Calculated properties

Calculations on orthorhombic Sc3AgC (space group No. 74) with r²SCAN yield a density of states at the Fermi energy of 0.96 per eV per atom.